Simulation summary

Within LAK on r2SCAN geometries, an H atom (neighbours Zn at 1.71 Å (which has 4 O), In at 1.88 Å (4 O); nearest O at 2.55 and 2.59 Å) at interstitial H (charge -1; as H on metal; nearest metals Zn at 1.7 Å, In at 1.9 Å, In at 2.8 Å, Zn at 3.0 Å and Zn at 3.2 Å) in amorphous In-Ga-Zn-O (In:Ga:Zn = 3:1:2) (remark: such values missed their lab check, which had only other elements; a learned potential made the glass; usually not the lowest form at this charge; includes a lasting rearrangement of the glass) is found to have a ²H quadrupole coupling C_Q (eQV_zz/h) of 0.053 MHz and an asymmetry parameter of the nuclear quadrupole interaction of 0.57. Within DFT-r2SCAN, an H atom (neighbours Zn at 1.78 Å (which has 3 O), In at 1.93 Å (5 O), Zn at 2.16 Å (4 O); nearest O at 2.55 and 2.56 Å) at an O vacancy holding one H (charge -1; as H on metal; the missing O was bonded to 2 In, 1 Ga and 1 Zn; nearest metals Zn at 1.7 Å, Ga at 1.7 Å, In at 2.0 Å, In at 2.3 Å and Zn at 3.2 Å) in a-InGaZnO$_{4}$ model prepared by cooling at 3 K/ps (remark: such values missed their lab check, which had only other elements; a learned potential made the glass; it may ionize in a larger cell; metals trap two of the electrons, and in HSE06 such forms are almost never as stable as charge +1) is found to have a ²H quadrupole coupling C_Q (eQV_zz/h) of 0.052 MHz and an asymmetry parameter of the nuclear quadrupole interaction of 0.23.